First-principles data

Q: What does harmonic transition-state theory on r2SCAN+rVV10//rev-vdW-DF2 give for the reaction Ru(Cp)* + O* → Ru(cyclo[CCHCHCHCH])* + OH* on Ru(0001) (remark: the same calculation in rev-vdW-DF2 missed its lab check on barriers; an adsorbate's ring lies on the surface, and has nearly left its metal)?
A: The log10 of the backward rate constant in site⁻¹ s⁻¹ at 300 °C and unit coverages is 1.6.

Task: estimate the harmonic transition-state theory on RPBE//rev-vdW-DF2 result for O2 dissociation (O2* → 2 O*) on Rh(211) with 1.7 preadsorbed acac ligands per nm² (1.78 nm² cell, acac: acetylacetonate).
Answer: log10 of the backward rate constant in site⁻¹ s⁻¹ at 300 °C and unit coverages -8.9

Q: What does harmonic transition-state theory on rev-vdW-DF2 give for CO2* → CO* + O* on Ir(211) precovered with 7.3 × 10¹⁴ CO cm⁻² (1.09 nm² cell) (remark: this method missed its lab check on clean surfaces' barriers; the layer rearranges into a higher form than its reference, and a lower one may exist; the layer has a lower arrangement that the search missed; the barrier may be too high, as the path starts above the reactants' lowest state; counts from the reactant's rearranged layer)?
A: The log10 of the backward rate constant in site⁻¹ s⁻¹ at 300 °C and unit coverages is -1.3.

Q: What does harmonic transition-state theory on optB88-vdW//rev-vdW-DF2 give for cyclo[CH(SiH)CHCHCHCH]* → cyclo[CH(Si)CHCHCHCH]* + H* on the Ni/Si-terminated NiSi(010) surface (axes b < a < c) (remark: the same calculation in rev-vdW-DF2 missed its lab check on barriers)?
A: The log10 of the backward rate constant in site⁻¹ s⁻¹ at 300 °C and unit coverages is 8.0.